the reaction Si3H8* → SiH3SiHSiH3* + H* on Si-terminated tetragonal MoSi2(112) precovered with 6.5 Br per nm², 1.24 nm² cell by harmonic transition-state theory on optB88-vdW//rev-vdW-DF2 (remark: the same calculation in rev-vdW-DF2 missed its lab check on clean surfaces' barriers; the layer has a lower arrangement that the search missed; the surface itself rearranges; the layer rearranges into a higher form than its reference, and a lower one may exist) => log10 of the reaction probability per collision from the gas (300 °C, if the layer doesn't block it) -11.1